Calculated properties

NbMnFe (space group Imma) (+1% uniaxial strain along [100]) was studied in r²SCAN, where its D(E) averaged from about 0.2 eV below to about 0.2 eV above EF equals 1.211 states/eV per atom, its energy difference ΔE with respect to the unstrained lattice equals 1.123 meV/atom and its uniaxial stress (tension positive) equals 2.883 GPa.

Within LDA, MgNi2 (space group Pnma) is found to have a D(E) averaged from about 0.4 eV below to about 0.4 eV above EF of 1.052 states/eV per atom.

CaCd2P2 (space group P-3m1) (-1% biaxial strain in the (0001) plane) was studied in GGA-PBEsol, where its lattice strain perpendicular to the (0001) planes equals 0.714 %.

Hf13Ba2O22 (space group Cmce, #64) was studied in r2SCAN+rVV10, where its formation energy per atom equals -3.23 eV/atom.

Within GGA-PBEsol, Si5GeSb8 (space group Cc, #9) is found to have a mean atomic volume of 28.4 Å3/atom.

Within r²SCAN, TaSr2O4 (space group I4/mmm, #139) (uniaxially strained by -1.5% along [100]) is found to have a mean atomic volume of 14.5 Å3/atom.

Within HSE06, Al5Ir2Nb (space group I4/mmm, #139) is found to have a calculated band-gap energy of 0.00 eV.

CrNa3H6 (space group C2/m, #12) ((001) plane strained biaxially by -1.5%) was studied in r²SCAN, where its mean atomic volume equals 10.9 Å3/atom.